First-principles data

formula	method	remark	energy barrier for the surface reaction from the adsorbed initial state [eV]
reaction cyclo[C(CH3)(O)CHCHCHCH]* → (MeCp)* + O* on Ru(0001)	r2SCAN+rVV10//rev-vdW-DF2	the same calculation in rev-vdW-DF2 missed its lab check	0.16